Task: estimate the SevenNet-0 (machine-learned potential) result for Lu$_3$Sc$_5$Te (P$\bar{6}$2m).
Answer: VRH shear modulus G 13.24 GPa, polycrystalline Young's modulus (Hill) 36.98 GPa, elastic stiffness c11 82.59 GPa, elastic stiffness c12 54.42 GPa, elastic stiffness c13 46.52 GPa and elastic stiffness c33 76.31 GPa

Q: What does PET-MAD-S 1.6 (machine-learned potential) give for ZrTiSi2 (Pmn21)?
A: The VRH shear modulus G is 90.72 GPa and the polycrystalline Young's modulus (Hill) is 221.4 GPa.

Q: What does SevenNet-l3i5 (machine-learned potential) give for Hf3SnGe2Si2O16 (C2)?
A: The VRH shear modulus G is 75.11 GPa, the polycrystalline Young's modulus (Hill) is 201.2 GPa, the highest Γ-point phonon frequency of the simulation cell is 850.0 cm⁻¹, the E$_{mix}$ (ref. Sn$_2$GeSiO$_8$ and Hf$_2$GeSiO$_8$, both I$\bar{4}$) is -0.937 meV atom⁻¹, the Hill-averaged Poisson ratio is 0.340 and the polycrystalline P-wave velocity is 6.431 km s⁻¹.

Task: estimate the PET-MAD-S 1.6 (machine-learned potential) result for In$_5$GaAsP$_2$Sb$_3$ (Pm).
Answer: VRH shear modulus G 24.83 GPa, polycrystalline Young's modulus (Hill) 64.23 GPa, highest Γ-point phonon frequency of the simulation cell 299.4 cm⁻¹ and E$_{mix}$ (ref. In$_5$GaAs$_3$Sb$_3$ and In$_5$GaP$_3$Sb$_3$, both Pm) 4.806 meV atom⁻¹

Q: What does PET-OMat-S (machine-learned potential) give for HfTiGe$_2$ (Amm2)?
A: The VRH shear modulus G is 44.13 GPa and the polycrystalline Young's modulus (Hill) is 117.5 GPa.

Task: estimate the SevenNet-0 (machine-learned potential) result for Ru$_2$CoAl$_3$ (Cmmm).
Answer: VRH shear modulus G 62.59 GPa and polycrystalline Young's modulus (Hill) 167.3 GPa

Q: What does SevenNet-0 (machine-learned potential) give for Sn$_2$Ge$_3$Si$_3$ (P3m1)?
A: The VRH shear modulus G is 8.83 GPa, the polycrystalline Young's modulus (Hill) is 25.07 GPa, the elastic stiffness c11 is 69.50 GPa, the elastic stiffness c12 is 39.70 GPa, the elastic stiffness c13 is 39.46 GPa and the elastic stiffness c33 is 88.37 GPa.

Task: estimate the SevenNet-0 (machine-learned potential) result for Ni$_2$GeSi (Pmn2$_1$).
Answer: VRH shear modulus G 31.21 GPa and polycrystalline Young's modulus (Hill) 87.50 GPa